DFT results

According to WC, Li4Pb2SnGeS4Se4 (space group P2) (remark: doubtful: it includes the strain energy of another functional's geometry) has a mixing enthalpy with respect to P2 Li2PbSnS2Se2 and P2 Li2PbGeS2Se2 of 2.712 meV per atom.